First-principles data

formula  case  theory  remark  result
the gas-phase reaction PH2(NHtBu) → PH + tBuNH2  -  PBE0-D3(BJ)  -  imaginary frequency of the transition state (absolute value) 1526 cm-1; r‡(P···H), breaking 1.596 Å; r‡(P···N), breaking 1.886 Å; internuclear distance of the partially formed N-H bond in the activated complex 1.289 Å
gaseous Si(O)Me2  name: dimethyloxosilicon  ωB97M-V//ωB97X-D3(BJ)  -  E(cation, optimized) − E(cation, neutral geometry) -0.38 eV
anatase TiO2 with 2 Ga for Ti and 1 Mo for Ti in 8 formula units  lowest arrangement found, stress-free, space group Cm, the ideal anatase cell's axes a ≤ b  r2SCAN+rVV10  not checked against measurements  a 3.760 Å; lattice parameter b 3.776 Å; lattice constant c 9.649 Å; V/f.u. 34.24 Å3; maximum absolute deviation of the lattice angles α, β, γ from 90° 0.2 °
adsorbate-free rutile-type TiO₂(110)  reaction Ti* + Hacnac(g) → Ti(acnac)* + H* (on O) (acnac = 4-iminopent-2-en-2-olate) at a top Ti atom (originally bonded to 5 O), 1.15 nm² surface cell  r2SCAN+rVV10  not checked against measurements; a state may be metastable; sensitive to the slab's thickness  reaction energy of the ligand's uptake -1.88 eV
an extra Ga atom in hydrogenated amorphous silicon carbonitride (SiCN:H) with 39% H  mean over cells' lowest sites  PBEsol on r2SCAN geometries  not checked against measurements; the glass is a bond-switching model  donor level (+/0) above Ev 2.05 eV
monoclinic HfO₂  interstitial tantalum, μ_tot(q = +3) = 0 μB, μ_tot(q = +2) = 1 μB  DD-r2SCAN  the spin is unsure  triple donor level (3+/2+) above Ev 3.80 eV; triple donor level (3+/2+) below Ec 2.78 eV
gaseous TeMe(tBu)  -  PBE0-D3(BJ)  -  μ 1.52 D; orbital energy of the HOMO -5.62 eV; theoretical energy difference between the LUMO and the HOMO 5.12 eV; zero-point vibrational correction 414.5 kJ mol⁻¹; absolute entropy at 298 K (standard state) 394 J/(mol K); harmonic wavenumber of the most intense infrared absorption 1180 cm-1
O vacancy in the vicinity of the a-SiO₂/a-Al₂O₃ interface  1.2 Å into the amorphous Al2O3 from interface 1, total charge +2, reaction: H in the O vacancy + H on a nearby anion → the vacancy + H2  HSE06 + transition-state theory with a kT/h prefactor  one path at one site in one model; more than one step, with one saddle converged; not checked against measurements  log10 of the backward rate constant in s⁻¹, including ZPE correction, at 125 °C 6.7; log10 of the backward rate constant in s⁻¹, including ZPE correction, at 400 °C 9.5